Calculated properties

* ferroelectric Pca2_1 HfO<sub>2</sub>(001) film sandwiched between W(110) electrodes under short-circuit conditions, 10 cation planes thick, bcc W strained to fit the film, abrupt single-domain model, polarization counted from cubic fluorite, at the interface that the polarization points away from: r2SCAN+rVV10 (remark: not checked against measurements) interfacial O–W contact density (O in the film, W in the electrode) 19.1 per nm², minimum d(O–W) across the interface (film O, electrode W) 2.06 Å, interatomic distance averaged over O(film)···W(electrode) contacts 2.18 Å, interfacial Hf–W contact density (Hf in the film, W in the electrode) 28.0 per nm², minimum d(Hf–W) across the interface (film Hf, electrode W) 2.92 Å, interatomic distance averaged over Hf(film)···W(electrode) contacts 3.43 Å